First-principles data

Task: estimate the r²SCAN+rVV10 result for zinc-site lead (Pb<sub>Zn</sub>) in cubic ZnO<sub>2</sub> (1/16 substitution).
Answer: substitution energy 2.18 eV

Task: estimate the HSE result for copper-site cobalt (Co<sub>Cu</sub>) in BaCu<sub>2</sub>Ga<sub>5</sub> (No. 71) (1/8 substitution).
Answer: substitution energy 0.38 eV

Q: What does SevenNet-l3i5 (machine-learned potential) give for aluminum-site titanium (Ti<sub>Al</sub>) (next to 1 As and 3 Sb) in Al<sub>4</sub>PAsSb<sub>2</sub> (No. 156) (1/36 substitution)?
A: The substitution energy is 0.34 eV.

Task: estimate the MACE-MPA-0 (machine-learned potential) result for indium-site tin (Sn<sub>In</sub>) (site 5 of 8) in ordered InP<sub>0.125</sub>As<sub>0.875</sub> (No. 8) (1/16 substitution).
Answer: substitution energy 0.73 eV

Q: What does r²SCAN give for O substituting for C in Zr3CN2 (P-6m2) (1 in 6)?
A: The substitution energy is -4.50 eV.

Task: estimate the PET-OMat-S (machine-learned potential) result for tantalum-site scandium (Sc<sub>Ta</sub>) (6-fold site) in Ta<sub>3</sub>C<sub>2</sub> (No. 166) (1/21 substitution).
Answer: substitution energy -0.46 eV

Q: What does MACE-MPA-0 (machine-learned potential) give for zinc-site indium (In<sub>Zn</sub>) (site 1 of 3) in Ba<sub>2</sub>PdZn<sub>4</sub>Ge<sub>3</sub> (No. 21) (1/12 substitution)?
A: The substitution energy is 0.09 eV.

Q: What does vdW-DF3-opt2 give for hafnium-site scandium (Sc<sub>Hf</sub>) (14-fold site) in Hf<sub>2</sub>NiCu<sub>3</sub>Al<sub>2</sub> (No. 156) (1/8 substitution)?
A: The substitution energy is -0.12 eV.

Task: estimate the HSE result for bismuth-site tin (Sn<sub>Bi</sub>) in YBiO<sub>3</sub> (No. 15) (1/8 substitution).
Answer: substitution energy 0.48 eV

Q: What does GGA-PBEsol give for Br substituting for I in Fr2YInI6 (Fm-3m) (1 in 24)?
A: The substitution energy is -0.47 eV.

Q: What does BEEF-vdW give for indium-site mercury (Hg<sub>In</sub>) (site 4 of 4) in Ca<sub>2</sub>LaIn<sub>9</sub> (No. 123) (1/18 substitution) (remark: doubtful: it includes the strain energy of another functional's geometry)?
A: The substitution energy is 0.21 eV.

Q: What does GGA-PBEsol give for selenium-site antimony (Sb<sub>Se</sub>) (next to 1 Mo and 2 Ti) in a sheet of Ti<sub>2</sub>ZrMoSe<sub>8</sub> (1/16 substitution)?
A: The substitution energy is 1.50 eV.

Task: estimate the PET-OMAD-S (machine-learned potential) result for antimony-site germanium (Ge<sub>Sb</sub>) in TiCu<sub>2</sub>Sb (No. 123) (1/8 substitution).
Answer: substitution energy -0.38 eV

Task: estimate the r²SCAN+rVV10 result for phosphorus-site selenium (Se<sub>P</sub>) (4-fold site) in BaYMn<sub>4</sub>P<sub>4</sub> (No. 123) (1/16 substitution).
Answer: substitution energy 0.10 eV

Q: What does WC give for oxygen-site nitrogen (N<sub>O</sub>) (3-fold site) in ordered Hf<sub>0.75</sub>Ti<sub>0.25</sub>O<sub>2</sub> (No. 215) (1/16 substitution) (remark: doubtful: it includes the strain energy of another functional's geometry)?
A: The substitution energy is 5.02 eV.

Task: estimate the GGA-PBEsol result for Se substituting for Te in Cd2Zn2S3Te (R3m) (1 in 4).
Answer: substitution energy -0.77 eV

Task: estimate the BEEF-vdW result for silicon-site aluminum (Al<sub>Si</sub>) (site 1 of 4) in WMoSi<sub>4</sub>C<sub>6</sub> (No. 156) (1/16 substitution) (remark: doubtful: it includes the strain energy of another functional's geometry).
Answer: substitution energy 0.43 eV

Task: estimate the optPBE-vdW result for gallium-site aluminum (Al<sub>Ga</sub>) in MgPd<sub>2</sub>Ga (No. 194) (1/8 substitution) (remark: doubtful: it includes the strain energy of another functional's geometry).
Answer: substitution energy -0.39 eV

Q: What does r²SCAN give for S substituting for O in Y6In2CO (Fm-3m) (1 in 4)?
A: The substitution energy is 2.93 eV.

Q: What does MACE-MPA-0 (machine-learned potential) give for Co substituting for Ni in NiRh2S4 (I41/amd) (1 in 4)?
A: The substitution energy is 0.16 eV.

Task: estimate the vdW-DF2 result for antimony-site bismuth (Bi<sub>Sb</sub>) (site 4 of 6) in In<sub>5</sub>GaSb<sub>6</sub> (No. 8) (1/18 substitution) (remark: doubtful: it includes the strain energy of another functional's geometry).
Answer: substitution energy 0.27 eV

Task: estimate the MACE-MPA-0 (machine-learned potential) result for gallium-site bismuth (Bi<sub>Ga</sub>) in V<sub>2</sub>GaC (No. 194) (1/8 substitution).
Answer: substitution energy 1.71 eV

Q: What does r²SCAN+D3(BJ) give for sulfur-site chlorine (Cl<sub>S</sub>) (next to 2 Hg and 2 Zn) in MgHg<sub>3</sub>Zn<sub>2</sub>S<sub>6</sub> (No. 8) (1/18 substitution) (remark: doubtful: it includes the strain energy of another functional's geometry)?
A: The substitution energy is 0.50 eV.

Task: estimate the HSE result for lutetium-site titanium (Ti<sub>Lu</sub>) in LuAG (Lu<sub>3</sub>Al<sub>5</sub>O<sub>12</sub>) (1/12 substitution).
Answer: substitution energy 2.37 eV